Simulation summary

## bare Co(0001), ordered monolayer of the sulfonic acid C8H18O3S (R-SO3H → RSO3* + ½ H2, R = octyl), 3.17 molecules per nm², 1 per cell
BEEF-vdW on rev-vdW-DF2 geometries results
remark: not checked against measurements; uncertain by about 0.2 μB
coating-induced spin moment change of the ferromagnetic slab: 0.1 μB per molecule